| Crystal | System | Theory | Remark | Activation barrier (from the adsorbed state) [eV] | Transition-state energy (relative to the separated reactants) [eV] | Reverse barrier (from the adsorbed products) [eV] |
|---|---|---|---|---|---|---|
| hydroxylated β-Ga2O3(010), with 5.8 terminal OH and 5.8 bridging OH per nm² | reaction O-Sn(tBu)(NMe2)2* + H2O → O-Sn(tBu)(NMe2)(OH)* + HNMe2 (co-reactant's ligand exchange; following O-H* + Sn(tBu)(NMe2)3 → O-Sn(tBu)(NMe2)2* + HNMe2; the grafted Sn is bonded to one O and one OH of the surface), 1.37 nm² cell | HSE06-D3(BJ)//r²SCAN+rVV10 | r2SCAN+rVV10 missed its lab check on barriers; a higher saddle may lie on the way; a lower path may exist; the barrier may be largely the molecule's release from another site | 1.03 | 0.30 | 0.39 |